| Compound | Space group | Case | experiment | Theory | Work function [eV] |
|---|---|---|---|---|---|
| Cu(331) | - | - | Cu (Fm-3m): work function = 4.7 eV (photoelectric) | DFT (PBEsol) | 4.56 |
| ZrMo7(113) | P4/mmm | - | - | r2SCAN meta-GGA | 4.13 |
| LaIrIn2(112) | Pbcm | - | - | r2SCAN meta-GGA | 3.73 |
| Hf2GaN(10-10) | P6_3/mmc | - | - | r2SCAN meta-GGA | 3.69 |
| BaPdCd2(130) | Cmcm | - | - | r2SCAN meta-GGA | 3.03 |
| Bi3OTe3(10-12) | P6_3/m | - | - | r2SCAN+rVV10 | 4.17 |
| SmSnBi | Cmcm | (130) surface | - | r2SCAN+rVV10 | 3.93 |
| Pd4Au3(110) | Immm | - | - | r2SCAN meta-GGA | 5.34 |